Task: estimate the r2SCAN result for a neutral V-on-Ni antisite in V2CoNiSi2 [R-3m] (24-atom cell) (remark: doubtful).
Answer: density of states within about 0.4 eV of the Fermi level 0.650 states/eV per atom, spin polarisation near the Fermi level -10.74 %, net spin moment of the cell 2.045 μB and largest spin moment on one atom 1.295 μB

Task: estimate the r2SCAN+SOC result for a neutral vacant Ti site (Va_Ti) in Hf2NbTi2C5 [R-3m, rhombohedral] (40-atom host supercell, chemical potentials taken from the elemental phases) (remark: doubtful: it includes the strain energy of another functional's geometry).
Answer: defect formation energy 8.3 eV

Task: estimate the PBEsol+D3(BJ) result for CsRbHOCl [Cm] (remark: doubtful: it includes the strain energy of another functional's geometry).
Answer: energy of formation -1.7 eV/atom

Q: What does r2SCAN+rVV10 give for Si2Te [Cmcm]?
A: The volume is 26 Å³/atom.

Task: estimate the PBEsol result for IrGe4 [Ccce].
Answer: volume 17 Å³/atom

Q: What does HSE06 give for the (110) surface of TaMn2Si [Fm-3m] (6.2 Å film)?
A: The density of states within about 0.2 eV of the Fermi level is 0.257 states/eV per atom, the spin polarisation near the Fermi level is -73.46 % and the largest spin moment on one atom is 3.374 μB.

Task: estimate the HSE06+D3 result for a two-dimensional structure of HgPtCl6 [C2/m, monoclinic] (2-layer stack).
Answer: calculated band gap 2.5 eV

Q: What does PBEsol give for a neutral S vacancy (next to 1 Ga and 2 In) in InGaSTe [Pm] (32-atom cell, from the pure elements)?
A: The defect formation energy is 2.2 eV.

Q: What does HSE06 give for the (11-20) surface of ordered ZnS0.75Te0.25 [R3m, rhombohedral] (9.8 Å slab)?
A: The electron affinity is 3.3 eV.

Task: estimate the PBEsol result for ordered Mg0.75Zn0.25Se [P-43m, cubic].
Answer: shear modulus (Hill average) 17.22 GPa, Young's modulus (Hill average) 46.47 GPa, elastic constant C11 64.76 GPa and elastic constant C12 44.51 GPa

Task: estimate the r2SCAN+D3(BJ) result for CaPdAgSi2 [I-4m2, tetragonal].
Answer: density of states within about 0.2 eV of the Fermi level 0.411 states/eV per atom

Task: estimate the PBEsol result for a neutral vacant Ba site (Va_Ba) (site 2 of 2) in Ba4La3YTe8 [R-3m, rhombohedral] (calculated in a cell of 32 atoms).
Answer: density of states within about 0.4 eV of the Fermi level 0.443 states/eV per atom

Q: What does rVV10 give for a neutral vacant Zn site (Va_Zn) in SnZnSeTe [Cm, monoclinic] (36-atom host supercell, chemical potentials taken from the elemental phases)?
A: The defect formation energy is 1.1 eV.

Task: estimate the HSE06 result for the (11-20) surface of CuSiAsS [R3m] (9.4 Å film).
Answer: ionization energy 5.7 eV

Q: What does HSE06 give for NbW2MoCo8 [P3m1, trigonal]?
A: The density of states within about 0.4 eV of the Fermi level is 0.796 states/eV per atom.

Q: What does PBEsol give for P substituting for O (P_O) (4-fold site) in TiTa3O6 [R-3, rhombohedral] (1/24 substitution)?
A: The calculated gap between filled and empty levels is 0.000 eV.

Q: What does SevenNet-0 (machine-learned potential) give for a neutral F interstitial (F_i) in Na2ScAgF6 [R3, rhombohedral] (30-atom host supercell, chemical potentials taken from the elemental phases)?
A: The defect formation energy is -1.1 eV.

Task: estimate the HISS result for the (10-10) surface of NiCu5 [P-3m1, trigonal] (4.3 Å slab).
Answer: density of states within about 0.2 eV of the Fermi level 0.215 states/eV per atom, spin polarisation near the Fermi level -2.24 % and largest spin moment on one atom 0.970 μB

Q: What does r2SCAN+SOC give for Pt2AuCu5 [I4/mmm]?
A: The density of states within about 0.4 eV of the Fermi level is 0.413 states/eV per atom.

Q: What does HSE06 give for the (001) surface of CoPd2 [C2/m] (11.9 Å film) (remark: doubtful: the cells may be in different spin or electronic states, so their differences needn't come from the stated change)?
A: The net moment is 0.9 μB/atom.

Q: What does PBEsol+DMFT give for CaRh2Al2 [P4/nmm, tetragonal]?
A: The calculated band gap is 0.0 eV.

Q: What does r2SCAN give for the (100) surface of LaScP [I4/mmm, tetragonal] (4.2 Å slab)?
A: The mean distance to the nearest neighbour is 2.758 Å, the distance between the film's outermost nuclei is 3.159 Å and the shortest distance between two atoms is 2.634 Å.

Task: estimate the PBEsol result for Hg substituting for In in CrVO4-type InPO4 [Cmcm] (1 in 8).
Answer: net spin moment of the cell 0.926 μB and largest spin moment on one atom 0.167 μB

Task: estimate the PBEsol result for the (110) surface of Rb2TiBr4I2 [C2/m, monoclinic] (12.4 Å slab).
Answer: ionization energy 5.8 eV

Task: estimate the HSE06 result for a neutral vacant N site (Va_N) (site 2 of 2) in Y3Zr2N4 [P-3m1, trigonal] (calculated in a cell of 36 atoms).
Answer: density of states within about 0.4 eV of the Fermi level 0.313 states/eV per atom

Q: What does SG4 give for the (110) surface of Ti3MoNi2 [P4/mmm] (4.4 Å film)?
A: The work function is 4.1 eV.

Q: What does HSE06 give for Ta substituting for Hf (Ta_Hf) in HfIrRhSn [I-4m2, tetragonal] (1/8 substitution)?
A: The substitution energy is 1.6 eV.

Task: estimate the PBEsol result for Pt substituting for Pd (Pt_Pd) (9-fold site) in CaPd4Ga6 [P-6m2, hexagonal] (1/12 substitution).
Answer: density of states within about 0.4 eV of the Fermi level 0.361 states/eV per atom

Q: What does vdW-DF2 give for the (010) surface of YO2 [C2/m, monoclinic] (9.3 Å slab)?
A: The calculated band gap is 2.1 eV.

Task: estimate the HSE06 result for La2CuZn4Al3 [P-4m2].
Answer: elastic constant C33 109.2 GPa, elastic constant C44 50.69 GPa and Poisson's ratio (Hill average) 0.255

Task: estimate the PBEsol result for Re substituting for Zn in chalcopyrite ZnSnP2 [I-42d] (1 in 8).
Answer: substitution energy 2.0 eV

Task: estimate the r2SCAN result for Eu2H3Br [P-3m1, trigonal] (remark: doubtful: so small a gap may close between the k-points).
Answer: calculated band gap 0.1 eV